| Compound | Symmetry | Functional | Result |
|---|---|---|---|
| Mg$_{2}$In$_{5}$Ga$_{2}$ | P-1 | r²SCAN | interband imaginary permittivity ε″ at 0.5 eV 175; interband imaginary permittivity ε″ at 0.75 eV 106; interband imaginary permittivity ε″ at 1 eV 69; interband imaginary permittivity ε″ at 1.25 eV 47; interband imaginary permittivity ε″ at 1.5 eV 35; interband imaginary permittivity ε″ at 2 eV 20 |
| SrCaAgSn | F-43m | r²SCAN | interband imaginary permittivity ε″ at 0.5 eV 7.8; interband imaginary permittivity ε″ at 0.75 eV 34; interband imaginary permittivity ε″ at 1 eV 11; interband imaginary permittivity ε″ at 1.25 eV 11; interband imaginary permittivity ε″ at 1.5 eV 17; interband imaginary permittivity ε″ at 2 eV 15 |
| La$_{4}$ZrP$_{5}$ | I4 | r2SCAN+rVV10 | interband imaginary permittivity ε″ at 3 eV 9.3; interband imaginary permittivity ε″ at 5 eV 7.9 |
| Ta5Pt3 | Cmmm | r²SCAN | interband imaginary permittivity ε″ at 0.5 eV 97; interband imaginary permittivity ε″ at 0.75 eV 88; interband imaginary permittivity ε″ at 1 eV 65; interband imaginary permittivity ε″ at 1.25 eV 45; interband imaginary permittivity ε″ at 1.5 eV 35; interband imaginary permittivity ε″ at 2 eV 23 |
| Mg$_{4}$Zn$_{3}$ | I4/mmm | r²SCAN | interband imaginary permittivity ε″ at 0.5 eV 103; interband imaginary permittivity ε″ at 0.75 eV 64; interband imaginary permittivity ε″ at 1 eV 49; interband imaginary permittivity ε″ at 1.25 eV 54; interband imaginary permittivity ε″ at 1.5 eV 37; interband imaginary permittivity ε″ at 2 eV 16 |
| Ag$_{6}$InSb | P-6m2 | r²SCAN | interband imaginary permittivity ε″ at 3 eV 8.0; interband imaginary permittivity ε″ at 5 eV 4.1 |
| Sr$_{2}$PdBr | P2$_{1}$/m | r2SCAN+rVV10 | interband imaginary permittivity ε″ at 3 eV 4.5; interband imaginary permittivity ε″ at 5 eV 2.5 |
| Mg$_{2}$Pd$_{3}$In | P-3m1 | r²SCAN | interband imaginary permittivity ε″ at 0.5 eV 51; interband imaginary permittivity ε″ at 0.75 eV 12; interband imaginary permittivity ε″ at 1 eV 5.1; interband imaginary permittivity ε″ at 1.25 eV 3.0; interband imaginary permittivity ε″ at 1.5 eV 2.4; interband imaginary permittivity ε″ at 2 eV 4.2 |